When L21 Ru2MnGa is calculated with DFT (r2SCAN), the DOS at E_F is 0.43 per eV per atom.
We ran DFT (r2SCAN) on monoclinic Sc2Zr4Ga3C3 (C2/c) and found that its DOS at E_F is 0.33 per eV per atom.
When monoclinic Ti4Co2Al5 (P2/m) is calculated with DFT (r2SCAN), the DOS at E_F is 0.37 per eV per atom.
We ran DFT (r2SCAN) on monoclinic CuAu3Zn6 (P21/m) and found that its DOS at E_F is 0.23 per eV per atom.
When monoclinic V6O7F5 (C2) is calculated with r²SCAN+U, the DOS at E_F is 0.21 per eV per atom.
When V3Pd2 (I4/mmm) is calculated with DFT (r2SCAN), the DOS at E_F is 0.77 per eV per atom.
When monoclinic TaPd4Pt (C2/m) is calculated with DFT (r2SCAN), the DOS at E_F is 0.71 per eV per atom.
When ZrTiCo4 (F-43m) is calculated with DFT (r2SCAN), the DOS at E_F is 0.62 per eV per atom.
When L12 Pd3Sn (Pm-3m) is calculated with DFT (r2SCAN), the DOS at E_F is 0.21 per eV per atom.
We ran DFT (r2SCAN) on tetragonal Mg2AgAu3 (P4/mmm) and found that its DOS at E_F is 0.27 per eV per atom.
When rhombohedral La2HfFe9 (R-3m) is calculated with DFT (r2SCAN), the DOS at E_F is 0.77 per eV per atom.
When orthorhombic Ag4ZnGa (Pnma) is calculated with DFT (r2SCAN), the DOS at E_F is 0.22 per eV per atom.
When tetragonal CaPtAuAl2 (P4/nmm) is calculated with DFT (r2SCAN), the DOS at E_F is 0.51 per eV per atom.
When rhombohedral La2Rh3Si (R-3m) is calculated with DFT (r2SCAN), the DOS at E_F is 0.46 per eV per atom.
We ran DFT (r2SCAN) on monoclinic PdPtIn (P21/m) and found that its DOS at E_F is 0.40 per eV per atom.
We ran DFT (r2SCAN) on La2Mg16Ag (R3m) and found that its DOS at E_F is 0.48 per eV per atom.